Q: What does r2SCAN meta-GGA give for interstitial H near the Si0.5Ge0.5/Si(001) interface, with the Si0.5Ge0.5 pseudomorphic (8.1 Å into the Si0.5Ge0.5 from interface 1, bonded to 1 Ge + 1 Si at charge +1, bonded to 1 Si at charge -1) (remark: one site in one model; shallow levels aren't counted)?
A: The stable charge with the Fermi level at the VBM of Si0.5Ge0.5 is 1 e and the stable charge with the Fermi level at the CBM of Si0.5Ge0.5 is -1 e.

Q: What does TASK give for H_i near the SiO2/Si0.5Ge0.5(001) interface, Si0.5Ge0.5 strained to Si (2.1 Å into the Si0.5Ge0.5 from interface 1, bonded to 2 Si at charge +1, bonded to 1 Si at charge -1) (remark: one site in one model; shallow levels aren't counted; its depth differs with its charge)?
A: The stable charge with the Fermi level at the VBM of Si0.5Ge0.5 is 1 e and the stable charge with the Fermi level at the CBM of Si0.5Ge0.5 is -1 e.